{"compound": "monoclinic silicon(IV) oxide", "space_group": "C2/m", "expt.": "SiO2 (amorphous, fused quartz glass): density 2.2 g/cm³ (293 K); SiO2 (phase not stated): cohesive energy 6.25 eV per atom (from heats of formation and atomization)", "method": "DFT (r2SCAN)", "energy above hull [meV/atom]": 19, "cohesive energy [eV/atom]": 6.45, "density [g/cm³]": 1.81}
{"compound": "monoclinic La2BiO5", "space_group": "P2_1/c", "method": "DFT (r2SCAN)", "nearest neighbours (Bi–O) [Å]": 2.09, "nearest neighbours (La–O) [Å]": 2.35}
{"compound": "Ni6ZnB3", "space_group": "Cmc21", "method": "DFT (r2SCAN)", "states at the Fermi level [per eV per atom]": 0.37}
{"compound": "orthorhombic BaLa2ScO5", "space_group": "Immm", "method": "DFT (r2SCAN)", "mean Bader charge (Ba) [e]": 1.25, "mean Bader charge (La) [e]": 1.92, "mean Bader charge (Sc) [e]": 2.04, "mean Bader charge (O) [e]": -1.43}
{"compound": "trigonal Sn2GeBr6", "space_group": "P-3m1", "method": "hybrid DFT (HSE06)", "calculated band gap [eV]": 2.44}
{"compound": "orthorhombic Y4Ni3Al", "space_group": "Pmm2", "method": "DFT (r2SCAN)", "absorption of a small sphere in water (400 to 700 nm) [μm²/μm³]": 21, "absorption of a small sphere in water (700 to 1350 nm) [μm²/μm³]": 5.3}
{"compound": "cubic ZrNi4Cu", "space_group": "F-43m", "method": "DFT (r2SCAN)", "absorption of a small sphere in water (400 to 700 nm) [μm²/μm³]": 16, "absorption of a small sphere in water (700 to 1350 nm) [μm²/μm³]": 3.3}
{"compound": "orthorhombic GdRhPt", "space_group": "Imma", "method": "DFT (r2SCAN)", "electrons per atom (filled shells, Gd 5d)": 2.1, "band centre from the Fermi level (filled shells, Gd 5d) [eV]": -2.99, "electrons per atom (filled shells, Gd 4f)": 7.1, "band centre from the Fermi level (filled shells, Gd 4f) [eV]": -5.46, "electrons per atom (filled shells, Rh 4d)": 8.3, "band centre from the Fermi level (filled shells, Rh 4d) [eV]": -2.53}